{"formula": "Ca3TaN3 (001)", "sg": "Cmcm, no. 63", "case": "12.7 Å film", "xc": "HISS", "VBM depth below vacuum [eV]": 3.36}
{"formula": "MoPd8", "sg": "I4/mmm, no. 139", "xc": "MEAM (force field)", "lowest zone-center optical phonon frequency (negative if imaginary) [cm⁻¹]": 107.4}